At the r2SCAN meta-GGA level, a defect pair of Ga-site Si and Ga-site Mg in GaN shows an energy of the lowest-lying structure found with net charge 0 and pair distance 4.5 Å, referenced to the closest pair of 0.22 eV.

According to r2SCAN meta-GGA, B on Al's site next to C on N's site in wurtzite AlN in P63mc has an energy of the lowest-lying structure found with net charge -1 and pair distance 3.08 Å, referenced to the closest pair of 0.78 eV, an energy of the lowest-lying structure found with net charge -1 and pair distance 3.64 Å, referenced to the closest pair of 0.53 eV and an energy of the lowest-lying structure found with net charge -1 and pair distance 4.37 Å, referenced to the closest pair of 0.44 eV.